First-principles data

crystal & space group & method & energy relative to the Pbcm structure [meV/atom] \\
\hline
thallium fluoride (TlF) & Cmcm, no. 63 & rev-vdW-DF2 & 11.25 \\